Simulation summary

Formula, Space group, Case, Method, Remark, ²⁹Si isotropic hf coupling (Axx + Ayy + Azz)/3 [MHz], Silicon-29 dipolar hyperfine coupling constant (A∥ − A_iso)/2 [MHz]
diamond cubic Si, Fd-3m, "Co–C defect pair (Coᵢ–C_{Si}), charge 0, spin 1/2, about C2v symmetry, nucleus: Si with 4 Si at 2.36 to 2.44 Å, 4.7 Å from the atom with the most spin, mean of 2 alike", PBEsol on HSE06 geometries, the isotropic part lacks core polarization, 4.66, -0.03